First-principles data

## BiAg2Ni3 [P-6m2, no. 187], using the Ni3In2Bi cell parameters
HISS results
remark: without LO-TO splitting
highest phonon wavenumber at q = 0 (without LO–TO splitting): 226 cm⁻¹